Hg2CuTi-type Mn2CoGe(110) surface, 6.0 Å film / DFT-r2SCAN (remark: doubtful: the run may have ended in a false, metastable or unconverged electronic or spin state) / magnetic moment 2.1 μB per atom